Simulation summary

## RhCo2Pt (space group P4/mmm), neutral H interstitial, 32-atom cell, from the pure elements
r2SCAN results
ΔEf: 0.39 eV

## Cd5ZnS5Te (space group Cm), neutral sulfur vacancy (site 3 of 5), relative to the pure elements, supercell of 36 atoms
HSE06 results
remark: doubtful: it includes the strain energy of another functional's geometry
ΔEf: 3.21 eV

## TaS5 (space group P2_1/m), 2D slab, 2 monolayers
LDA results
density of states N(E) averaged over approximately EF ± 0.2 eV: 0.268 states/eV per atom

## Cd3HgMg4S2Se6 (space group Cm)
PBEsol results
electron effective mass m*: 0.11 m₀

## WMoAl2N4 (space group P3m1)
PET-MAD-S 1.6 (machine-learned potential) results
enthalpy of formation: -0.86 eV per atom

## zinc-blende Si0.5Ge0.5, selenium substituting for silicon, sublattice concentration 1/27
r2SCAN results
computed ε(lowest unoccupied) − ε(highest occupied): 0.000 eV

## WAlO4 (space group Cmmm), lutetium substituting for tungsten, 12.5% Lu doping
rev-vdW-DF2 results
density of states N(E) averaged over approximately EF ± 0.4 eV: 0.073 states/eV per atom

## Pd6CuZn2 (100) (space group Fmmm), thickness t = 4.0 Å
HSEsol results
computed E_gap: 0.00 eV

## Au3Ag4, (001) surface slab, ≈12 Å thick, Ag → Pd substitution at the outermost Ag sites
r2SCAN results
workfunction: 4.83 eV

## Rb2KRhCl6 (space group P-3m1), neutral rhodium self-interstitial, 30 atoms/cell
PBEsol results
total magnetic moment per cell: 1 μB
largest atomic spin magnetic moment: 0.302 μB

## CdCo3O4 (space group Pm-3m)
WC results
remark: not the ground state
total magnetic moment per atom: 1.10 Bohr magnetons per atom

## cubic SrTiO3 (space group Pm-3m), Br substituting for O, 1 in 24
SevenNet-l3i5+D3(BJ) (machine-learned potential) results
substitution energy: 5.33 eV

## Mn3Ge (space group P63/mmc), (10-11) surface, 12.0 Å film
r2SCAN results
remark: doubtful
workfunction: 3.94 eV

## Ru4CuAl5 (101) (space group P4/mmm), thickness t = 11.8 Å
PET-OMAD-S (machine-learned potential) results
surface energy per unit area: 2.55 J/m²

## VPO5 (space group P4/nmm), 2D slab, 2 monolayers
HISS results
computed E_gap: 3.94 eV

## CdHg3ZnSe5 (space group Imm2)
PET-MAD-S 1.6 (machine-learned potential) results
bulk modulus B0: 49 GPa

## VFeSb (11-20) (space group P6_3/mmc), thickness t = 8.7 Å
PBEsol results
remark: doubtful
workfunction: 4.50 eV

## InGaSTe, 2D slab
HISS results
remark: doubtful
electron affinity: 4.06 eV

## Pb5Sn2S7 (010) (space group P-1), thickness t = 13.0 Å
rev-vdW-DF2 results
computed E_gap: 0.83 eV

## Ba3SiI2 (space group Fddd)
HSE06 results
computed E_gap: 0.66 eV

## Hf8FeCoZn2 (space group I4/mmm)
PBEsol results
bulk modulus B0: 131 GPa

## Ta5WRu6 (space group Immm)
r2SCAN+rVV10+SOC results
density of states N(E) averaged over approximately EF ± 0.4 eV: 0.509 states/eV per atom

## InGa4BP6 (space group P3m1), germanium substituting for phosphorus (site 5 of 6), sublattice concentration 1/24
r2SCAN+rVV10 results
computed ε(lowest unoccupied) − ε(highest occupied): 0.000 eV

## LaZrPd2 (space group P4/mmm)
TM results
remark: doubtful: it includes the strain energy of another functional's geometry
enthalpy of formation: -0.59 eV per atom